At the r²SCAN level, HfTa2 in P63/mmc shows an average Hf Bader charge of 1.23 e and an average Ta Bader charge of -0.61 e.
According to r2SCAN+rVV10, Ba4SiTeI2 in P2/m has an average Ba Bader charge of 1.31 e, an average Si Bader charge of -2.14 e, an average Te Bader charge of -1.42 e and an average I Bader charge of -0.85 e.
At the r²SCAN level, AgGe2Y6 in P-62m shows an average Y Bader charge of 1.26 e, an average Ag Bader charge of -2.77 e and an average Ge Bader charge of -2.41 e.
According to r²SCAN, Cu13Ni3 in Amm2 has an average Ni Bader charge of -0.07 e and an average Cu Bader charge of 0.02 e.